DFT results

Compound	Symmetry	Theory	Calculated bandgap [eV]
CdMg4S2Se3	I-4m2	r2SCAN	2.65